{"compound": "trigonal MnNa2TeO6", "space_group": "P-31c", "method": "r²SCAN+rVV10", "shear modulus [GPa]": 52, "Young's modulus [GPa]": 132}
{"compound": "monoclinic AlAgTa", "space_group": "P2/m", "method": "r2SCAN", "shear modulus [GPa]": 37, "Young's modulus [GPa]": 103}
{"compound": "monoclinic Dy2Ca3O6", "space_group": "C2/m", "method": "r2SCAN", "shear modulus [GPa]": 66, "Young's modulus [GPa]": 164}
{"compound": "FeCoAlB", "space_group": "F-43m", "method": "r2SCAN", "shear modulus [GPa]": 99, "Young's modulus [GPa]": 262}